First-principles data

Crystal; Case; Method; d_TS(C-H), breaking bond [Å]; Absolute value of the transition-state imaginary frequency, frozen slab [cm^-1]; net Bader charge of the adsorbate at the transition state [e]; Zero-point energy correction to the forward activation energy [eV]
the reaction Ru(cymene)(chd)* → Ru(cyclo[CH2CHCHCHCHCH])(cymene)* + H* on Ru(0001) precovered with 5.0 O per nm²; 1.59 nm² cell, chd: 1,3-cyclohexadiene, cymene: p-cymene; rev-vdW-DF2; 1.60; 912; 0.21; -0.18